Computed values

* Ag<sub>3</sub>CuO<sub>2</sub> (R-3m): r2SCAN mean electron mass 1.00 m_e
* Cl<sub>4</sub>NaRb<sub>2</sub>Tl (P2/m): r2SCAN+rVV10 energy above hull 47 meV/atom, cohesive energy 3.23 eV/atom, density 3.61 g/cm³, formation energy with spin-orbit coupling -1.913 eV/atom
* MnO<sub>9</sub>P<sub>3</sub>Rb (R3): r2SCAN+U energy of formation -2.48 eV/atom
* O<sub>6</sub>RuSr<sub>2</sub>Ti (P4/mmm): r2SCAN shear modulus 110 GPa, Young's modulus 278 GPa, Poisson ratio 0.26, density 5.80 g/cm³, hydrostatic bulk modulus 192 GPa, universal anisotropy index 0.15
* Ba<sub>3</sub>NaO<sub>20</sub>Si<sub>6</sub>Y<sub>3</sub> (Ama2): r2SCAN energy above hull 0.0 meV/atom, cohesive energy 6.51 eV/atom, density 4.12 g/cm³
* Sc4PdZn2Ga (R-3m): r2SCAN (remark: metallic, and in good metals electrons carry most of the heat) bulk over shear modulus 1.95, longitudinal sound speed 5.29 km/s, transverse sound speed 2.92 km/s, mean sound speed 3.25 km/s, Debye temperature 367 K, minimum lattice thermal conductivity 0.89 W/(m K)
* Cu<sub>6</sub>InZn (P-6m2): r2SCAN resistivity times mean free path along worst axis 9.96 ×10⁻¹⁶ Ω m²
* CrNi<sub>6</sub>Sb (P4/mmm): r2SCAN elastic constant (C11) 282 GPa, elastic constant (C12) 144 GPa, elastic constant (C13) 157 GPa, elastic constant (C33) 263 GPa, elastic constant (C44) 111 GPa, elastic constant (C66) 109 GPa
* C<sub>14</sub>H<sub>8</sub>ClCuN<sub>4</sub> (P2/c): HSE06 computed band gap 1.46 eV
* Ca<sub>2</sub>N<sub>3</sub>V (C2/c): r2SCAN energy above hull 0.0 meV/atom, cohesive energy 5.28 eV/atom, density 3.43 g/cm³
* Y5NbN6 (C2/m): r2SCAN interband ε2 (3 eV) 4.3, interband ε2 (5 eV) 4.2
* CoPd<sub>2</sub>S<sub>4</sub> (Imma): r2SCAN states at the Fermi level 0.46 per eV per atom
* Br<sub>4</sub>Hg<sub>2</sub>Rb (P1): r2SCAN+rVV10 volume 34.6 Å³/atom
* KPb2InBr6 (No. 146): r2SCAN shifted to the HSE06 gap with spin–orbit coupling refractive index at 589 nm (across c) 2.39, refractive index at 589 nm (along c) 2.31
* As<sub>16</sub>Ca<sub>11</sub>Si<sub>9</sub> (P1): r2SCAN mean Bader basin volume (Ca) 14.4 Å³, mean Bader basin volume (Si) 15.1 Å³, mean Bader basin volume (As) 34.6 Å³
* Cs<sub>2</sub>F<sub>6</sub>IrNa (R-3m): r2SCAN mean Bader basin volume (Cs) 32.8 Å³, mean Bader basin volume (Na) 7.7 Å³, mean Bader basin volume (Ir) 13.6 Å³, mean Bader basin volume (F) 14.6 Å³